Calculated properties

crystal & symmetry & system & theory & result & experiment \\
\hline
SnSe with Na impurities at 10^20.15 cm⁻³, grown at 700 °C under conditions corresponding to 1 on a scale from anion-poor (0) to anion-rich (1) & - & - & VASP (PBEsol with hybrid band edges) & log₁₀(p/cm⁻³) 20.17; log₁₀ of the concentration of compensating charges in cm⁻³ 16.78; μ − μ$_{sat}$ -0.140 eV & - \\
UIr$_3$B$_4$ & P6$_3$/m, no. 176 & - & r2SCAN & net spin moment 0.00 μB/atom & - \\
SrCaSeCl$_2$ & P3m1, no. 156 & - & r2SCAN+rVV10 & net spin moment 0.00 μB/atom & - \\
TiPd2 & I4/mmm & - & r2SCAN & mean atomic volume 15.2 Å³ per atom & - \\
β-BaZn2As2 & I4/mmm & (101) surface & r2SCAN+rVV10 & surface energy 0.79 J m⁻² & - \\
beta-lithium nitride & - & - & r2SCAN & ΔH$_f$ -0.44 eV per atom & Li3N (P6/mmm): formation enthalpy = -165 kJ/mol (298 K) \\
2H-cadmium iodide & - & - & r2SCAN & ε$_∞$ (r2SCAN) 4.73 & CdI2 (phase not stated): electronic permittivity = 4.6 (in the basal plane, infrared reflectivity) \\
H|Ge4|Cl with 21×10¹² holes per cm² & - & - & VASP (PBE, rigid bands) & Stark shift of the band gap -74 meV; V$_{gate}$ -1.30 V; t$_{CET}$ 1.75 nm & - \\